When Ti4AlPN2 in P-6m2 is calculated with DFT (r2SCAN), the interband ε2 at 3 eV is 14 and the interband ε2 at 5 eV is 8.5.